DFT results

- Fr2NaGaCl3F3 (space group Fmm2): PBEsol heat of formation -2.17 eV/atom
- In4NPSb2 (space group I-4): PET-OMat-S (machine-learned potential) second-order elastic constant C44 34.66 GPa, ω_max(Γ) of the simulation cell 441.4 cm⁻¹, VRH Poisson's ratio 0.294, estimated Vickers hardness (empirical correlation) 3.820 GPa, isotropic aggregate VP 3.917 km s⁻¹, vt (polycrystal) 2.115 km s⁻¹
- ScNbRu4 (space group F-43m), at the lattice parameters of ScNbCo4: PET-OMat-S (machine-learned potential) lowest zone-center optical phonon frequency (negative if imaginary) -75.96 cm⁻¹
- GaB3As3P (space group P3m1): HSE06 volume per atom 15.1 Å³/atom
- LaScGa2 (space group Cmmm): PET-MAD-S 1.6 (machine-learned potential) volume per atom 22.4 Å³/atom
- Co3NiCu8 (space group P-3m1): WC net magnetization 0.39 μB per atom
- TaMoSi4C6 (space group P3m1): HSE12s computed band-gap energy 0.00 eV
- Li2CaZnSb2 (space group P-4m2): PBEsol (remark: doubtful) static k value 20.9
- Li2AgPSeS3 (space group Cm): SevenNet-0 (machine-learned potential) heat of formation -0.65 eV/atom
- stannite Cu2CdSiTe4, -3% strain applied along the [100] axis: r2SCAN computed lowest direct bandgap 0.705 eV
- Sc2ZrGa (space group Pmm2): OFR2 volume per atom 20.8 Å³/atom
- CdZn4Se4Te (space group R3m), -0.8% (11-20) biaxial strain: Stillinger-Weber (force field) lowest zone-center optical phonon frequency (negative if imaginary) 36.88 cm⁻¹